We ran a test of r²SCAN+U's magnetic order (no splitting calculated) on NiCrO(PO4) (C2/c) and found that its HSE06 mean altermagnetic band splitting is 0.000 eV.

When Mn2SnO4 (Cmmm) is calculated with a test of r²SCAN+U's magnetic order (no splitting calculated), the HSE06 mean altermagnetic band splitting is 0.000 eV.

We ran a test of r²SCAN's magnetic order (no splitting calculated) on Cs2Co3S4 (Ibam) and found that its HSE06 mean altermagnetic band splitting is 0.000 eV.

When NiAs-type MnSe (P63/mmc) is calculated with a study of an altermagnet's splitting in HSE06 (with r²SCAN+rVV10's k-mesh correction) (remark: from a coarse k-mesh), the HSE06 mean altermagnetic band splitting is 0.305 eV.

We ran a test of r²SCAN's magnetic order (no splitting calculated) on KIrF6 (P42/m) and found that its HSE06 mean altermagnetic band splitting is 0.000 eV.

When Mn2WO5 (I41/amd) is calculated with a test of r²SCAN+U's magnetic order (no splitting calculated), the HSE06 mean altermagnetic band splitting is 0.000 eV.

We ran a test of r²SCAN's magnetic order (no splitting calculated) on Li2Mn2OTe2 (P21/m) and found that its HSE06 mean altermagnetic band splitting is 0.000 eV.

When perovskite CaCrO3 is calculated with a test of r²SCAN's magnetic order (no splitting calculated), the HSE06 mean altermagnetic band splitting is 0.000 eV.